Simulation summary

We ran DFT (PBEsol) on hcp Al (space group P6_3/mmc) (remark: without LO-TO splitting) and found that its maximum zone-center phonon frequency (no LO-TO splitting) is 319 cm-1.